HSE predicts that the (110) surface of CoGeMgRu [F4̄3m] (film 14.6 angstroms in thickness) has a calculated band gap of 0.00 eV.
GAM predicts that the (010) surface of Se₃Ti₂ [P2₁/m] (film 7.0 angstroms in thickness) (remark: doubtful: the gap is so narrow that the bands may be crossed or inverted) has a calculated band gap of 0.13 eV.